Within optB88-vdW, orthorhombic TiSi2C2Sn (Imm2, #44) is found to have a magnetic moment per atom of 0.17 μB per atom. hexagonal BaAlBO3F2 (P-62c, #190) was studied in WC, where its electron band mass equals 0.45 mₑ. trigonal Si3C2Ge (P3m1, #156) (at 8 GPa) was studied in WC, where its volume equals 12.6 Å3/atom. tetragonal CoAl5 (P4/mmm, #123) was studied in PBE, where its volume equals 14.8 Å3/atom. Mg3MnO4 (Pm-3m) (+2% biaxial strain in the (001) plane) was studied in PET-OMat-S (machine-learned potential), where its energy relative to the unstrained structure equals 6.203 meV atom⁻¹ and its average of the two in-plane principal stresses (tension taken as positive) equals 4.650 GPa. monoclinic SiCO4 (P2_1, #4) (+2.4% biaxial strain in the (010) plane, other dimensions held) was studied in r2SCAN, where its energy relative to the unstrained structure equals 5.804 meV atom⁻¹ and its average of the two in-plane principal stresses (tension taken as positive) equals 4.131 GPa. Within r2SCAN, orthorhombic TaRuAlCo (Pmmm, #47) (remark: doubtful: it includes the strain energy of another functional's geometry) is found to have a formation energy per atom of -0.51 eV atom⁻¹. HfTaNbN3 (Cm) was studied in MACE-MPA-0 (machine-learned potential) (remark: without LO-TO splitting), where its highest phonon wavenumber at q = 0 (without LO–TO splitting) equals 636 cm⁻¹.